Ta4RhAl (I422) was studied in DFT-PBEsol, where its formation energy equals -0.19 eV per atom.

orthorhombic Mg2CdZnO4 (Cmmm) was studied in DFT-PBEsol, where its formation energy equals -1.93 eV per atom.

hexagonal VC (P63/mmc) (optimized from the NiAs prototype) was studied in vdW-DF, where its formation energy equals -0.33 eV per atom. Measurements on VC (Fm-3m) find a formation enthalpy of -102.6 kJ/mol (298 K).

Within TM, tetragonal PbO2 (I41/amd) is found to have a formation energy of -0.87 eV per atom. Experimentally, PbO2 (plattnerite, P42/mnm) has a formation enthalpy of -277.4 kJ/mol, or -0.9584 eV/atom (298.15 K).

rhombohedral In3B5P6As2 (R3m) was studied in PET-OMAD-S (machine-learned potential), where its formation energy equals -0.02 eV per atom.

Y2AlCo3 (R-3m) was studied in DFT-PBEsol, where its formation energy equals -0.31 eV per atom.

Within DFT-HSE06, monoclinic TiSnSSe3 (Cm) (remark: doubtful: it includes the strain energy of another functional's geometry) is found to have a formation energy of -0.78 eV per atom.

Within SevenNet-0 (machine-learned potential), trigonal LaMg2Si2 (P-3m1) is found to have a formation energy of -0.33 eV per atom.